Calculated properties

Crystal	Symmetry	System	Method	Remark	Result
β-Ga2O3	C2/m	C on O's site next to Mg on Ga's site, charge +2, spin 1/2, on the O site with 3 Ga at a mean 1.91 Å and the Ga site with 6 O at a mean 2.00 Å, about C1 symmetry, nucleus: Mg with 5 O at 1.95 to 2.11 Å, part of the defect, 3.64 Å from the atom with the most spin	DD-PBE0 on HSE06 geometries	-	quadrupole coupling eQVzz/h of ²⁵Mg 13.2 MHz; net spin on the atom (in its Voronoi cell) 0.007 electrons
the transition state of the gas-phase ligand exchange SiH2Br2 + BH3 → SiH3Br + BH2Br	-	singlet path	ωB97X-D3(BJ)	-	magnitude of the imaginary frequency 183 cm-1; Si-B distance (additional bond between the two reactants) 2.28 Å; Si-B Mayer bond order (additional bond between the two reactants) 0.30; total Hirshfeld charge on the first reactant's atoms 0.12 e
(111) surface of silicon with every outermost atom terminated by a single hydrogen atom	-	etch step (*Si)3SiI + HI(g) → (*Si)2SiI2 + *SiH (HI breaking the Si-Si back bond), in-plane cell area of 1.15 nm²	RPBE//r2SCAN+rVV10	not checked against measurements	adsorption energy before reaction (negative if bound) 0.06 eV; reaction energy (from the separated reactants to the product) 1.33 eV
the gas-phase dissociative electron attachment e⁻ + VHEt3 → VEt3 + H⁻	-	-	PBE0-D3(BJ)//ωB97X-D3(BJ)	not checked against measurements	thermochemical threshold energy at 0 K 1.47 eV
a-GeSe	-	reaction Ge-Ge + NH3 → Ge-NH2 + H-Ge of one molecule with one Ge-Ge bond, representative 2.6 Å Ge–Ge bond, attacked Ge with 3 Se + 1 Ge neighbours, leaving Ge with 2 Se + 1 Ge at 94° and 103° to the bond	transition-state theory on r2SCAN+rVV10	not checked against measurements; a learned potential made the glass; other bonds change too; may be several orders of magnitude too high; includes the molecule's move from another atom, where it may react more easily; the attacked bond doesn't fully break; no tunnelling or back reaction	log10 of the rate constant in s⁻¹ (once the molecule is beside the bond, 25 °C) -16.5
Nb₂N (niobium subnitride)	P-31m, #162	Cl diffusing interstitially, Cl on the N site with that N atom displaced, fastest direction, in the (001) plane, 1 bar Cl₂, dilute limit, no compound formation	r2SCAN + harmonic transition-state theory	not checked against measurements; the lowest interstitial has a host atom off its site, which may take a high barrier to reach; in the undisturbed crystal it would dissolve less, bind to vacancies more strongly and perhaps move faster; the small cell strains the saddle, raising its energy; reaching this path from the most stable site may cost more	log10 of the permeability in atoms/(m s) (100 °C) -46.5; log10 of the permeability in atoms/(m s) (400 °C) -18.3; log10 of the permeability in atoms/(m s) (800 °C) -5.2
gas-phase dissociative electron attachment e⁻ + BPhCl2 → BPhCl⁻ + Cl	-	-	r2SCAN-D4//ωB97X-D3(BJ)	not checked against measurements; a ground state's spin is unsure	thermochemical threshold energy at 0 K 4.48 eV
amorphous In-Ga-Zn oxide (In:Ga:Zn = 2:3:1)	-	O atom (bonded to 2 Ga and 1 Zn; 3.74 Å from the defect) at an O vacancy holding two H (charge +2; as one H on metal and a hydroxyl; the missing O was bonded to 1 In, 2 Ga and 1 Zn; nearest metals Ga at 1.8 Å, Ga at 2.3 Å, In at 2.4 Å, Zn at 2.8 Å and Ga at 3.4 Å)	LAK on r2SCAN geometries	such values missed their lab check; a learned potential made the glass	quadrupole coupling C_Q of ¹⁷O 4.20 MHz
one hydrogen atom introduced into the amorphous Ru₃₇Ta₃₇N₂₆ structure	-	avg. over cells, w/o ZPE	r2SCAN	not checked against measurements; for H in metallic glasses such barriers are mostly above the measured ones; a learned potential made the glass	activation energy of permeation (per atom, from H2 gas) 0.47 eV; activation energy of diffusion 0.79 eV
monoclinic hafnium(IV) oxide	-	Rhᵢ defect, charge +2, spin 1/2, about Ci symmetry, nucleus: Hf with 7 O at 2.02 to 2.29 Å, 4.72 Å from the atom with the most spin, mean of 2 alike	HSE06	hardly checked against measurements for such a metal; the isotropic part lacks core polarization	principal ¹⁷⁷Hf hyperfine value (smallest in size) 5.54 MHz; principal ¹⁷⁷Hf hyperfine value (middle in size) 5.69 MHz; principal ¹⁷⁷Hf hyperfine value (largest in size) 9.30 MHz
interstitial-type H defect near the boundary of non-crystalline La₂O₃ on non-crystalline HfO₂	-	0.1 Å from interface 1 in a-La₂O₃, bonded to 1 O for q = +1 and to 1 Hf + 2 La for q = -1	TASK	one site in one model; the same calculation in HSE06 missed its lab check	transition level above valence band of amorphous La2O3 (+1/-1) 2.67 eV
the aqueous cleavage of the Y-O bond of YCl2(H2O)-OY(OH)2(H2O) (a cluster model of Y2O3) by F⁻	-	3 further explicit waters, etchant at 1 mol/L, a path on which the metal first binds the new group	PBE0-D3(BJ)/SMD//B3LYP-D4	this method missed its lab check; the change with temperature is unreliable; the metal has fewer neighbors than in many solids, so may react far more easily than its film; the metal may hold too few waters; ωB97M-V's barriers on metals are below measured ones; forms with a further bridge, which can be much lower, were left out	log10 of the Eyring rate per bond in s⁻¹ (80 °C, 1 mol/L of etchant) 5.6
alpha-quartz silicon(IV) oxide	P3₂21, #154	Sn_Si–Zr_Si center, charge +1, spin 1/2, about C1 symmetry, nucleus: Si with 4 O at 1.60 to 1.61 Å, 3.38 Å from the atom with the most spin	r2SCAN on HSE06 geometries	the isotropic part lacks core polarization	isotropic ²⁹Si hyperfine coupling a 1.76 MHz; axial ²⁹Si hyperfine coupling b (A∥ = a + 2b) -0.38 MHz
transition state for gas-phase ligand exchange between Pt(CH₃)Cl(CO)₂ and Al(CH₃)₃ to give Pt(CH₃)₂(CO)₂ and Al(CH₃)₂Cl	-	along the singlet reaction coordinate	ωB97X-D3(BJ)	-	Al-Cl distance (forming bond) 2.32 Å; Al-Cl Mayer bond order (forming bond) 0.55
tetragonal (P42/nmc) Hf0.5Zr0.5O2 with S on 6.25% of the anion sites	-	stress-free, one quasi-random Hf16Zr16O60S4 cell	HSE06 on r2SCAN+rVV10 geometries	not checked against measurements; the tetragonal cell is distorted, and is tetragonal only on average	computed band gap (counting any defect levels) 3.5 eV
Ca2Pt2Cd	Immm	(011) top surface, current along [100], single crystal with fully diffuse surfaces	r2SCAN + a Boltzmann size-effect model	not checked against measurements; its bulk resistivity comes from a calculation that missed its lab check	square-wire resistivity at 295 K (5 nm wide) 26.6 μΩ cm; square-wire resistivity at 295 K (10 nm wide) 17.6 μΩ cm; square-wire resistivity at 295 K (20 nm wide) 13.0 μΩ cm
reaction SiCl4* → SiCl3* + Cl* on Si-terminated IrSi(011) (axes b < a < c) precovered with 7.6 Cl per nm²	-	A = 1.57 nm²	r2SCAN+rVV10//rev-vdW-DF2	the same calculation in rev-vdW-DF2 missed its lab check on clean surfaces' barriers; the barrier may be too high, as the path starts above the reactants' lowest state; the layer rearranges into a higher form than its reference, and a lower one may exist	activation barrier from the adsorbed reactant 2.88 eV; energy of the transition state relative to the gas-phase reactant 2.53 eV; energy of the transition state less that on the clean surface, both relative to the gas 2.24 eV
tetragonal strontium titanium trioxide	-	Co_Ti defect, total spin moment of 1 μB in the 0 charge state and 2 μB in the -1 charge state, with a metastable structure in the -1 charge state	DD-r2SCAN	the spin is unsure; a lower electronic state was found; depends on the cell's size; may include a distortion of the host itself	transition level above valence band (0/-1) 1.33 eV; transition level below conduction band (0/-1) 2.42 eV
zinc-blende InP	F-43m	O on P's site next to a vacancy of In, charge -1, spin 1/2, about Cs symmetry, nucleus: In with 4 P at 2.53 to 2.60 Å, 6.36 Å from the atom with the most spin, mean of 2 alike	r2SCAN on HSE06 geometries	the isotropic part lacks core polarization; in a test radical the isotropic part was over 25% off the all-electron value	isotropic ¹¹⁵In hyperfine coupling a 38.2 MHz; axial ¹¹⁵In hyperfine coupling b (A∥ = a + 2b) 4.82 MHz
4H-SiC	P63mc	P on Si's site next to interstitial F, 4H polytype, charge +1, spin 1/2, on the quasi-cubic site of Si, about C1 symmetry, nucleus: Si with 4 C at 1.83 to 1.88 Å, 1.83 Å from the atom with the most spin	PBEsol on HSE06 geometries	this charge is never the stable one; the isotropic part lacks core polarization	isotropic ²⁹Si hyperfine coupling a 22.0 MHz; axial ²⁹Si hyperfine coupling b (A∥ = a + 2b) 0.29 MHz
amorphous 2:1:2 indium-gallium-zinc oxide	-	O atom (of a hydroxyl; neighbours Ga at 1.96 Å (which has 5 O), In at 2.26 Å (6 O), In at 2.26 Å (6 O); H at 1.004 Å; 1.0 Å from the defect) at interstitial H (charge +1; as a hydroxyl; nearest metals Ga at 2.5 Å, Ga at 2.5 Å, Zn at 2.6 Å, In at 2.7 Å and In at 2.7 Å)	LAK on r2SCAN geometries	such values missed their lab check; a learned potential made the glass; includes a lasting rearrangement of the glass	quadrupole coupling C_Q of ¹⁷O -3.96 MHz; field-gradient asymmetry η 0.47
C (carbon)	Fd-3m, #227	Ge_C–O_C center, charge +1, spin 1/2, about Cs symmetry, nucleus: O with 2 C at 1.47 Å and 1 Ge at 1.77 Å, part of the defect, 2.09 Å from the atom with the most spin	HSE06	-	principal ¹⁷O hyperfine value (smallest in size) -191 MHz; principal ¹⁷O hyperfine value (middle in size) -191 MHz; principal ¹⁷O hyperfine value (largest in size) -226 MHz; core-polarization part of the isotropic ¹⁷O hyperfine coupling 5.86 MHz
protolytic ligand substitution of MoBr₄(g) with (CH₃)₂NNH₂(g) that produces Mo(CH₃N(CH₃)NH)Br₃(g) and releases HBr(g)	-	-	transition-state theory with Eckart tunneling on PBE0-D3(BJ)//ωB97X-D3(BJ)	the same calculation in ωB97M-V missed its lab check on rates; overstated, as the saddle lies below the reactants	log10 of the rate constant in cm³ molecule⁻¹ s⁻¹ (100 °C, high-pressure limit) -13.3; log10 of the rate constant in cm³ molecule⁻¹ s⁻¹ (200 °C, high-pressure limit) -13.6; log10 of the rate constant in cm³ molecule⁻¹ s⁻¹ (300 °C, high-pressure limit) -13.8; log10 of the rate constant in cm³ molecule⁻¹ s⁻¹ (400 °C, high-pressure limit) -13.8
an N vacancy with added F near the interface of Si3N4 on the polar faces of GaN	-	1.2 Å into the amorphous Si3N4 from interface 1, the Ga face, (0001), of GaN against Si3N4	HSE06	one site in one model	net spin moment (charge state 0) 0.00 μB; length of the F atom's shortest bond, to Si (charge state 0) 1.614 Å; intrinsic atomic orbital (IAO) charge of the F atom (charge state 0) -0.51 e